Calculated properties

Ru3(CO)6Cl6·8H2O in P-1 / r2SCAN+rVV10 shifted to the HSE06 gap / long-wavelength limit of the optical refractive index n∞ 1.76 / high-frequency dielectric constant ε∞ 3.10 / RI at 589 nm 1.81 / Δn(λ → ∞) 0.048 / double refraction for 589 nm light 0.054 / direct optical absorption onset E_onset at 1 μm⁻¹ 2.46 eV
GaMnGd3S7 in P63 / DFT (r2SCAN) / conduction-band effective mass 4.70 m_e
SnTe in Cmcm / hybrid DFT (HSE06) / calculated E_gap 0.21 eV; vs observed: SnTe (NaCl type, Fm-3m): band gap = 0.18 eV (300 K)
C2H6CdCl2N10 in P21/c / r2SCAN+rVV10 / effective hole mass along a direction tilted 18° from the c axis 11 m_e / b-axis hole mass mh,b 20 m_e / hole effective mass at 18 degrees from the direction perpendicular to the bc plane 23 m_e